Calculated properties

Crystal; Space group; System; Method; Remark; Result
hydroxylated monoclinic HfO2(001), with 7.6 bridging OH per nm²; -; ordered monolayer of the silanetriol C10H7F17O3Si (O-H* + R-Si(OH)3 → O-Si(OH)2R* + H2O, R = 1H,1H,2H,2H-perfluorodecyl), 3.79 molecules per nm², 1 per cell; rev-vdW-DF2; "not checked against measurements; the silanes aren't cross-linked"; "energy change per molecule on reaction of the gas with the uncoated surface (negative if energy is released) -1.80 eV; reaction energy per unit area relative to the uncoated surface and gas-phase molecules (negative = favorable) -6.8 eV/nm²"
gallium antimonide GaSb; -; Nb_Ga, each chemical potential set to the energy per atom of the pure element; r²SCAN+rVV10 with HSE06 band edges; "an unsure finite-size correction; not checked against measurements"; "formation energy (E_F = E_g/2) 2.10 eV; defect charge state q (E_F at midgap) 0.00 e"
alpha-Al2O3; R-3c; Ca on Al's site next to Zr on Al's site, charge -1, spin 1/2, about C3 symmetry, nucleus: Zr with 6 O at 2.07 to 2.14 Å, part of the defect and with the most spin; PBEsol on HSE06 geometries; -; Voronoi spin population of the atom 0.611 electrons
rutile GeO2; P42/mnm, tetragonal; Ni_Ge, charge -2, spin 1, about D2h symmetry, nucleus: Ge with 6 O at 1.80 to 1.93 Å, 3.43 Å from the atom with the most spin, mean of 4 alike; hybrid DFT (HSE06); the isotropic part lacks core polarization; "⁷³Ge isotropic HF parameter a -1.97 MHz; b(⁷³Ge) (hyperfine tensor with A∥ = a + 2b) -0.11 MHz"
a regular Al-O bond near the interface of Al2O3 on As-terminated In0.5Ga0.5As(001); -; 1.0 Å into the amorphous Al2O3 from interface 1, the upper As-terminated (001) face of In0.5Ga0.5As against Al2O3, total charge 0, reaction: Al-O + NH3 → Al-NH2 + H-O; r²SCAN + transition-state theory with a kT/h prefactor; "one path at one site in one model; the bonds that change differ from those named; an end point may not be fully relaxed; the products have a lower arrangement; not checked against measurements"; "log10 of the reverse-reaction rate per second with zero-point vibrational energy correction, 125 °C 8.9; log10 of the reverse-reaction rate per second with zero-point vibrational energy correction, 400 °C 10.8"
(101) surface of α-cristobalite SiO2 with 4.9 Q³ silanols/nm²; -; "band of the C-O stretch of CO bonded to Ru (the lower in wavenumber of 2 such; one mode per cell) at the reacting site after the step Ru(chd)(CO)3 → Ru(chd)(CO)2* + CO (chd = 1,3-cyclohexadiene), computational cell 1.6 nm² in area"; DFT-PBEsol; "such values missed their lab check in r2SCAN+rVV10; the product may have lower forms"; harmonic frequency 1884 cm^-1
bare W(110); -; "Ti atom (in I3Ti; bonded to 3 I, and to 4 W of the surface) of reacted TiI4 (split into I3Ti (on W) and I (on W)), coverage 0.88 per nm²"; RPBE ΔSCF on r²SCAN+rVV10 geometries; "its lab check passed, but had no case like this; its calibration, in a metal, may not carry over; other products may be lower; less sure for a transition metal in a compound"; BE(Ti 2p3/2) relative to the Fermi edge with single-line experimental calibration 454.06 eV
SiH2I2 adsorbed on Si-terminated TaSi2(10-12) precovered with 7.9 Br per nm²; -; 1.53 nm² cell; RPBE//rev-vdW-DF2; "the same calculation in rev-vdW-DF2 missed its lab check on clean surfaces; the surface itself rearranges; an adsorbed state may be short-lived; it may split as it lands; the layer has a lower arrangement that the search missed; may include a further rebuilding of the surface"; adsorption energy ΔE_ads (exothermic negative) 0.23 eV
carbon-doped oxide (SiCOH) with one CH3 for every three Si (amorphous Si30C10O55H30 model); -; reaction Si-CH3 + HBr → Si-Br + CH4 of one molecule with one Si-CH3 bond, at one 1.84 Å Si–C linkage selected for a low-energy saddle point, target Si bonded to 3 O and 1 C, leaving C to 3 H and 1 Si, with Si–C–X angles of 111°, 111° and 111°; PBE0-D3(BJ) on r²SCAN+rVV10 geometries; "not checked against measurements; the glass is a bond-switching model"; energy of the pre-reaction complex relative to the gas-phase molecule and the bare glass -0.41 eV
SiH2I2 on the bare (0001) facet of hexagonal La2O3; -; coverage 0.83 per nm², reacted: split into SiH2I (on La and O) and I (on La), 1 I-Si bond opened; HSE06-D3//r²SCAN+rVV10; "not checked against measurements; other products may be lower"; reactive chemisorption energy, gas-phase reference (negative = exothermic) -3.27 eV
attack of two HF molecules in water that cleaves the Sn–O bond of Sn(OH)3-OSn(OH)3 (a molecular model of SnO2); -; extra explicit H2O: 3, etchant: 1 mol/L, preassociated, pathway: metal binds incoming ligand first; ωB97M-V/SMD//B3LYP-D4; "this method missed its lab check; includes the metal's uptake of water; the metal may hold too few waters; forms with a further bridge, which can be much lower, were left out"; free energy of the product complex with respect to the isolated reactants at 25 °C -135.2 kJ mol⁻¹
amorphous In-Ga-Zn-O (In:Ga:Zn = 3:1:1); -; "In atom (with a share of the trapped electrons; neighbours O at 2.07, 2.27, 2.30 and 2.46 Å; nearest metal Zn at 2.55 Å; 1.92 Å from the defect) at an O vacancy holding one H (charge -1; as H on metal; the missing O was bonded to 2 In and 2 Zn; nearest metals Zn at 1.7 Å, In at 1.9 Å, Zn at 2.2 Å, In at 2.4 Å and Zn at 3.3 Å)"; LAK ΔSCF on r²SCAN geometries; "not checked against measurements; a learned potential made the glass; it may ionize in a larger cell; metals trap two of the electrons, and in HSE06 such forms are almost never as stable as charge +1; without the cell's charged background, about 0.2 eV higher per unit of positive charge"; In 3d core-level binding energy shift relative to the In average in the defect-free film -0.63 eV
β-Ga2O3; C2/m; Mn on Ga's site, charge -1, spin 5/2, on the Ga site with 6 O at a mean 2.00 Å, about Cs symmetry; r²SCAN on HSE06 geometries; -; "total gallium spin population 0.05 electrons; total manganese spin population 4.58 electrons; total oxygen spin population 0.38 electrons"
aluminum nitride AlN; -; Zr_Al–Y_Al complex, charge -1, spin 1, about Cs symmetry, nucleus: N with 2 Al at 1.80 Å, 1 Zr at 2.10 Å and 1 Y at 2.25 Å, 2.1 Å from the atom with the most spin; DD-PBE0 on HSE06 geometries; sensitive to the k-mesh; "isotropic ¹⁴N hfcc -1.95 MHz; axial part b of the ¹⁴N hyperfine interaction (A∥ = a_iso + 2b) -0.72 MHz; e²Qq/h (¹⁴N) 0.73 MHz; Voronoi spin population of the atom 0.094 electrons"
zircon (ZrSiO4); -; Mo_i; DD-RSH-CAM; "a lower state may be missing; this method missed its lab check"; "most positive thermodynamically stable charge state 6 e; lowest stable charge state -2 e"
amorphous In-Ga-Zn-O (In:Ga:Zn = 3:1:2); -; "In atom (bonded to 6 O; 3.87 Å from the defect) at interstitial H (charge -1; as H on metal; nearest metals Zn at 1.6 Å, Zn at 1.8 Å, Zn at 3.0 Å, Zn at 3.6 Å and Ga at 3.7 Å)"; DFT (r2SCAN); "such values missed their lab check, which had only other elements; a learned potential made the glass; usually not the lowest form at this charge; includes a lasting rearrangement of the glass"; "¹¹⁵In nuclear quadrupole coupling constant (C_Q) 176 MHz; quadrupolar asymmetry 0.73"
monoclinic ZrO2; P21/c; Ti on Zr's site next to a vacancy of O, charge +1, spin 1/2, on the O site with 3 Zr at a mean 2.09 Å, about C1 symmetry, nucleus: O with 1 Ti at 2.02 Å and 3 Zr at 2.15 to 2.27 Å, 2.02 Å from the atom with the most spin; DD-PBE0 on HSE06 geometries; -; "¹⁷O A_iso -0.45 MHz; ¹⁷O anisotropic HFCC A_aniso (A∥ = A_iso + 2A_aniso) -3.06 MHz; ¹⁷O quadrupolar coupling constant C_Q -0.77 MHz; Voronoi spin population of the atom 0.018 electrons"
amorphous In-Zn-O with In:Zn = 1:5; -; "O atom (bonded to 2 In and 2 Zn; 2.90 Å from the defect) at an O vacancy holding one H (charge +1; as H on metal; the missing O was bonded to 4 Zn; nearest metals Zn at 1.9 Å, Zn at 2.0 Å, Zn at 2.0 Å, Zn at 2.6 Å and In at 3.0 Å)"; LAK on r²SCAN geometries; "such values missed their lab check; a learned potential made the glass; the sign means little, as η is near 1"; ¹⁷O quadrupolar coupling constant C_Q 1.99 MHz
AlN:Zn,Ti (16.7 and 16.7 cat%, respectively), layered hexagonal structure with the layers fixed flat; -; lattice-matched in plane to wurtzite (0001), biaxially strained by +1%, one SQS supercell (Al32Zn8Ti8N48); DFT-PBEsol; not checked against measurements; "a-axis lattice parameter 3.200 Å; unit-cell dimension along the c axis 4.452 Å"
cubic zirconium carbide ZrC; Fm-3m, cubic; vacancy-mediated migration of Mg, on the Zr sublattice, in a pair with one Zr vacancy; DFT (r2SCAN); -; "Q_B(Mg, TS) from Bader charge analysis 1.65 e; local magnetic moment on Mg in the transition state 0 μB; defect relaxation volume in the saddle-point configuration 8.4 Å³; minimum Mg-C distance at the transition state 2.04 Å"
aqueous germanium–germanium bond oxidation in the Ge(OH)3–GeH3 cluster model of Ge with ClO⁻ as the oxidant; -; 3 additional explicit water molecules, 1 M etchant, single-step oxidation; r²SCAN-D4/SMD//B3LYP-D4; "this method missed its lab check; the change with temperature is unreliable; only the oxidant's O transfer was searched, and its Cl transfer may be much faster; ωB97M-V's barriers for Ge and SiGe are far above those from measured etch rates"; log10 of the Eyring rate constant per bond (s⁻¹) at 80 °C and 1 M etchant 5.7
clean Ta(110) surface; -; "surface Ta atom (bonded to 10 Ta, and to Cl of the adsorbate; level with the adsorbate-free surface's top heavy atom; one of 7 alike) beside reacted MoCl5 (split into Mo (on Ta) and 5 × Cl (on Ta)), adsorbed at a surface density of 0.81 × 10¹⁴ per cm²"; r²SCAN on r²SCAN+rVV10 geometries; other products may be lower; "net Bader charge of the tantalum atom in the ground state 0.15 e; Ta Bader charge (core-hole state, incl. hole charge) -0.54 e; spread of the Ta 4f7/2 initial-state shifts across like atoms (highest minus lowest) 0.13 eV"
NH2/NH-terminated β-Si3N4(0001) (6.0 NH2 nm⁻², 6.0 NH nm⁻²); -; "band of the Hf-N stretch of N bonded to two C and Hf (mixed with the rock of CH3 bonded to N; one mode per cell) at the reacting site after the step N-H* + Hf(NMe2)4 → N-Hf(NMe2)3* + HNMe2, computational cell 1.5 nm² in area"; rev-vdW-DF2; "not checked against measurements; the product may have lower forms; less sure, as it couples to atoms that were held"; infrared intensity per cell for polarization perpendicular to the surface 2.3 km/mol
a shorted capacitor of polar (Pca21) Hf0.5Zr0.5O2 (111) between Ru(0001) electrodes; -; 6 cation planes thick, ordered alloy, hcp Ru strained to fit the film, abrupt single-domain model, polarization counted from cubic fluorite, with Pt in place of the metal of the electrode's first plane at its top interface, polarized away from the top interface; PBEsol on r²SCAN+rVV10 geometries; the same calculation in HSE06 missed its lab check; "n-type SBH (polarization away from the interface) 2.04 eV; n-type Schottky barrier with polarisation pointing towards the interface 1.77 eV; Schottky barrier for holes Φ_Bp (P away from the contact) 1.98 eV; Φ_p (P pointing toward the interface) 2.25 eV"
polar orthorhombic (Pca21) HfO2 with La on 6.25% of the cation sites and Ta on 6.25% of the cation sites; -; (001) film at -2% biaxial strain, one quasi-random Hf28La2Ta2O64 cell, uniform polarization reversal through the tetragonal structure; DFT (r2SCAN); not checked against measurements; "energy barrier to polarisation reversal, ΔE_b 66.2 meV per formula unit; end-point energy difference of the switching path (final minus initial) at fixed dopant arrangement -6.9 meV per formula unit; P_s along c (ΔP/2) 55.9 μC/cm²"
the gas-phase reaction TaCl4(OAc) → TaCl4 + OAc; -; -; a collision-limit estimate on CCSD(T)//PBE0-D3(BJ); "not checked against measurements; the program warned about an electronic state"; "log10 k_∞ (s⁻¹), upper bound, 200 °C -27.0; log10 k_∞ (s⁻¹), upper bound, 300 °C -18.8; log10 k_∞ (s⁻¹), upper bound, 400 °C -13.1"
cubic intermetallic RhAl; Pm-3m, cubic; Os_Rh, element-rich limits at μ_i = μ_i(pure element) or where a vacancy formation energy reaches zero, other compounds neglected; DFT (r2SCAN); not checked against measurements; "solution energy of Os under Rh-rich conditions, relative to bulk Os 0.77 eV; solution energy of Os under Al-rich conditions, relative to bulk Os -1.01 eV"
adsorbed Al monomer on compressively strained Cu(100) (1.5%, biaxial); -; -; DFT-PBEsol; not checked against measurements; "lowest hopping diffusion barrier 0.540 eV; activation energy for adatom exchange with a surface atom 0.845 eV"
free-standing rutile (P42/mnm) TiO2(110) slab with 6 cation layers; -; 2×1 supercell, non-passivated, 1 Al_Ti and 1 F_O in each 38 Å² cell, dopants placed in the second cation layer; PBEsol on r²SCAN+rVV10 geometries; not checked against measurements; "solution energy (taking up corundum and HF and giving off rutile TiO2 and H2O) -0.512 eV per Al; change in the vacuum level difference across the slab relative to the undoped slab (surface closer to the dopants minus surface farther away) -0.06 eV"
4H-SiC; -; pair made of a substitutional vanadium impurity at the Si site and a substitutional Cl impurity at the C site, on the quasi-cubic site of C and the quasi-cubic site of Si, net spin 1 μB at charge +3 and 2 μB at charge +2; DD-r²SCAN; such values missed their lab check; "ΔE_rel at q = +3, initial geometry q = +2 0.49 eV; Huang–Rhys factor in charge state +3, starting from the geometry of charge state +2 9.7; effective phonon energy at charge +3, +3/+2 configuration coordinate 45 meV; ΔE_rel at q = +2, initial geometry q = +3 0.49 eV; Huang–Rhys factor in charge state +2, starting from the geometry of charge state +3 9.9; effective phonon energy at charge +2, +3/+2 configuration coordinate 44 meV"
reaction Al(N(CH3)2)(Cp)* → Al(Cp)* + N(CH3)2* on Al/Cu-terminated θ-CuAl2(101); -; -; rev-vdW-DF2; this method puts whole depositions too far uphill; reaction energy with each species adsorbed separately 0.03 eV
amorphous In-Ga-Zn-O (In:Ga:Zn = 5:1:3); -; "In atom (bonded to 5 O and 1 H; to 6 O without the defect; 2.11 Å from the defect) at an O vacancy holding one H (charge -1; as H on metal; the missing O was bonded to 2 In, 1 Ga and 1 Zn; nearest metals Ga at 1.8 Å, In at 2.1 Å, In at 2.2 Å, Zn at 2.2 Å and In at 3.5 Å)"; HSE06 on r²SCAN geometries; "such values missed their lab check, which had only other elements; a learned potential made the glass; it may ionize in a larger cell; metals trap two of the electrons, and in HSE06 such forms are almost never as stable as charge +1"; ¹¹⁵In nuclear quadrupole coupling constant (C_Q) 78 MHz